DFT results

1. MnAl₄ (I4/m): DFT (LDA) spin-spiral wavenumber q (generalised Bloch theorem) 0 ° per nm
2. Sr₂FeAlO₆ (P4/mmm): DFT (LDA) spin-spiral wavenumber q (generalised Bloch theorem) 0 ° per nm